compound, symmetry, case, functional, remark, formation enthalpy [eV/atom]
MnP-type ruthenium monophosphide, -, -, RPA@r2SCAN, -, -0.54
CeIrAl4Si2, "P4/mmm, no. 123", -, PET-OMat-S (machine-learned potential), -, -0.63
IrYF6, "R-3, no. 148", -, hybrid DFT (HSE06), -, -2.93
W2Ru, "P-3m1, no. 164", -, DFT (r2SCAN), -, 0.23
Zr4FeCo, "I422, no. 97", -, RPA@r2SCAN, -, -0.15
ScHfGa, "P4/nmm, no. 129", -, DFT (PBEsol), -, -0.40
CrMn2Fe, Fm-3m, -, PET-OMat-S (machine-learned potential), -, 0.01
Mo4Cu3O12, "Im-3, no. 204", -, DFT (r2SCAN), -, -1.75
Zn6SnSiNF, "F-43m, no. 216", -, DFT-LDA, doubtful: it includes the strain energy of another functional's geometry, 0.13
C4H15B11Br6Pb, "P-1, no. 2", -, PET-MAD-S 1.6+D3(BJ) (machine-learned potential), -, -0.29
PuPt, "Pm-3m, no. 221", -, DFT (r2SCAN), -, -0.87
LiZrCu4, F-43m, -, hybrid DFT (HSE06), doubtful: it includes the strain energy of another functional's geometry, -0.05
Sc3Ir2Cd3, "P-62m, no. 189", -, r2SCAN+SOC, -, -0.63
InSO3H, "P-1, no. 2", -, DFT (PBEsol), -, -0.99
Ag2B2SSe3, "C2, no. 5", "C2 ordering, 33% unlike pairs", DFT (r2SCAN), -, -0.18
KCd2Hg2P3, "R-3m, no. 166", -, DFT (PBEsol), -, -0.10